{"formula": "zinc-blende CdTe", "sg": "F-43m", "case": "Ag on Cd's site next to P on Te's site, charge +2, Cs symmetry", "xc": "HSE06 at r2SCAN's lattice", "remark": "the structure may be metastable in r2SCAN", "P-Ag bond distance at the defect in the 64-site cell with one k-point [Å]": 2.345}